Si$_{3}$H$_{8}$ at the Si-terminated (111) surface of CoSi$_{2}$ precovered by 1.3 iPr-amd per nm², 1.49 nm² cell, iPr-amd: N,N'-diisopropylacetamidinate
functional: rev-vdW-DF2
remark: this method missed its lab check on clean surfaces; the clean surface's cell may differ in width
weakening of adsorption relative to the clean surface (positive if weaker): 0.12 eV

AlH3(N(CH3)3) adsorbed on Mo(110) precovered with 14.3 Al per nm², 1.12 nm² cell
functional: r2SCAN+rVV10//rev-vdW-DF2
remark: the same calculation in rev-vdW-DF2 missed its lab check on clean surfaces; an adsorbed state may be short-lived; it may split as it lands
weakening of adsorption relative to the clean surface (positive if weaker): 1.82 eV

MoO2Br2 adsorbed on Si-terminated Mo3Si(110) precovered with 11.8 O per nm², 1.35 nm² cell
functional: optB88-vdW//rev-vdW-DF2
remark: the same calculation in rev-vdW-DF2 missed its lab check on clean surfaces; the surface itself rearranges; the layer rearranges into a higher form than its reference, and a lower one may exist; it may split as it lands; the layer has a lower arrangement that the search missed
weakening of adsorption relative to the clean surface (positive if weaker): 1.05 eV

Si$_{3}$H$_{8}$ adsorbed on the N(CH$_{3}$)$_{2}$-precovered Si-terminated TaSi$_{2}$(10$\bar{1}$2) surface (3.9 N(CH$_{3}$)$_{2}$/nm²), surface cell area 1.53 nm²
functional: RPBE//rev-vdW-DF2
remark: the same calculation in rev-vdW-DF2 missed its lab check on clean surfaces; an adsorbed state may be short-lived; it may split as it lands; it binds differently on the clean surface
weakening of adsorption relative to the clean surface (positive if weaker): 0.48 eV

NH3 adsorbed on Ru(10-15) precovered with 2.4 Me-amd per nm², 1.69 nm² cell, Me-amd: N,N'-dimethylacetamidinate
functional: RPBE//rev-vdW-DF2
remark: the same calculation in rev-vdW-DF2 missed its lab check on clean surfaces; the clean surface's cell may differ in width
weakening of adsorption relative to the clean surface (positive if weaker): 0.67 eV

SiH3CH3 adsorbed on Si-terminated C54-TiSi2(111) precovered with 3.7 N(CH3)2 per nm², 1.36 nm² cell
functional: rev-vdW-DF2
remark: this method missed its lab check on clean surfaces; it binds differently on the clean surface
weakening of adsorption relative to the clean surface (positive if weaker): 0.13 eV

(CH3)2NNH2 adsorbed on Rh(111) precovered with 2.5 Me-amd per nm², 1.57 nm² cell, Me-amd: N,N'-dimethylacetamidinate
functional: RPBE//rev-vdW-DF2
remark: the same calculation in rev-vdW-DF2 missed its lab check on clean surfaces; the clean surface's cell may differ in width
weakening of adsorption relative to the clean surface (positive if weaker): 1.42 eV

SiI$_{3}$(ads) on (Co,Si)-terminated CoSi(100) with O preadsorbed at 7.7 nm⁻², surface cell area 1.17 nm²
functional: r2SCAN+rVV10//rev-vdW-DF2
remark: the same calculation in rev-vdW-DF2 missed its lab check on clean surfaces; the surface itself rearranges; the energy of spin polarization is rev-vdW-DF2's; the layer rearranges into a lower form than its reference; an adsorbed state may be short-lived; the layer has a lower arrangement that the search missed; the slab's lower magnetic state isn't used
weakening of adsorption relative to the clean surface (positive if weaker): 0.28 eV

Mo(CO)6 on Si-terminated tetragonal MoSi2(112) with 4.8 preadsorbed I atoms per nm², 1.65 nm² cell
functional: RPBE//rev-vdW-DF2
remark: the same calculation in rev-vdW-DF2 missed its lab check on clean surfaces; an adsorbed state may be short-lived; it binds differently on the clean surface
weakening of adsorption relative to the clean surface (positive if weaker): -0.33 eV

Al(N(CH3)2)3 adsorbed on Al/Sc-terminated Al3Sc(111) precovered with 3.4 N(CH3)2 per nm², surface cell area 2.03 nm²
functional: r2SCAN+rVV10//rev-vdW-DF2
remark: the same calculation in rev-vdW-DF2 missed its lab check on clean surfaces; it binds differently on the clean surface
weakening of adsorption relative to the clean surface (positive if weaker): 1.51 eV

SiH3SiH2SiH2 adsorbed on Si-terminated NiSi2(111) precovered with 5.2 CH2CHCH2 per nm², 1.15 nm² cell
functional: r2SCAN+rVV10//rev-vdW-DF2
remark: the same calculation in rev-vdW-DF2 missed its lab check on clean surfaces; the surface itself rearranges; an adsorbed state may be short-lived; the layer has a lower arrangement that the search missed; the search may have missed a lower arrangement of the layer
weakening of adsorption relative to the clean surface (positive if weaker): 0.85 eV

SiH$_{2}$I on IrSi(011) (axes b < a < c), Si termination, precovered with 7.6 Si per nm², surface cell area 1.57 nm²
functional: RPBE//rev-vdW-DF2
remark: the same calculation in rev-vdW-DF2 missed its lab check on clean surfaces; an adsorbed state may be short-lived
weakening of adsorption relative to the clean surface (positive if weaker): 0.88 eV

CH$_{3}$O on Ir(211) precovered with C5HF6O2 (hfac) at 1.6 per nm², 1.82 nm² cell, hfac: hexafluoroacetylacetonate
functional: optB88-vdW//rev-vdW-DF2
remark: the same calculation in rev-vdW-DF2 missed its lab check on clean surfaces; the clean surface's cell may differ in width
weakening of adsorption relative to the clean surface (positive if weaker): -0.15 eV

Cu(dmap)2 adsorbed on Al-terminated θ-CuAl2(001) precovered with 1.1 dmap per nm², 1.83 nm² cell, dmap: 1-dimethylamino-2-propoxide
functional: optB88-vdW//rev-vdW-DF2
remark: the same calculation in rev-vdW-DF2 missed its lab check on clean surfaces; the surface itself rearranges; a bond is so stretched that an adsorbate may be little more than its pieces; the clean surface was searched harder than the layer; it binds differently on the clean surface
weakening of adsorption relative to the clean surface (positive if weaker): 0.35 eV

Ni(dmap)2 adsorbed on Ni/Si-terminated NiSi(111) precovered with 3.9 CH3 per nm², 1.54 nm² cell, dmap: 1-dimethylamino-2-propoxide
functional: optB88-vdW//rev-vdW-DF2
remark: the same calculation in rev-vdW-DF2 missed its lab check on clean surfaces; a bond is so stretched that an adsorbate may be little more than its pieces; an adsorbed state may be short-lived
weakening of adsorption relative to the clean surface (positive if weaker): 2.00 eV

Al(CH$_{3}$)$_{2}$Cl adsorbed on F-precovered (13.0 nm⁻²) Al-terminated RuAl(100), surface cell area 1.07 nm²
functional: optB88-vdW//rev-vdW-DF2
remark: the same calculation in rev-vdW-DF2 missed its lab check on clean surfaces; the surface itself rearranges; the layer rearranges into a higher form than its reference, and a lower one may exist; an adsorbed state may be short-lived; it binds differently on the clean surface
weakening of adsorption relative to the clean surface (positive if weaker): 0.12 eV

HI adsorbed on Al/Rh-terminated RhAl(110) precovered with 4.9 I per nm², 1.01 nm² cell
functional: RPBE//rev-vdW-DF2
remark: the same calculation in rev-vdW-DF2 missed its lab check on clean surfaces; an adsorbed state may be short-lived; it binds differently on the clean surface
weakening of adsorption relative to the clean surface (positive if weaker): 0.33 eV